DFT results

Compound, Case, Functional, Remark, Base-10 logarithm of the TiSi2(001)-to-SiO2 uptake rate ratio at 250 °C
clean C54-type TiSi2(001) in comparison with amorphous SiO2 at a surface OH concentration of 4.1 per nm², "initial uptake of MoCl5 after the inhibitor (dimethylamino)trimethylsilane (100 Pa; a layer with a one-molecule gap in each cell wherever it stays), precursor partial pressure 10 Pa", transition-state theory on rev-vdW-DF2//r2SCAN+rVV10 (no better than guessing on published processes), "this method missed its lab check on sticking probabilities; first steps on ideal surfaces, not a film's selectivity; one patch of a glass that a learned potential made; the slab has a lower form; this approach missed its lab check on selectivity", 8.4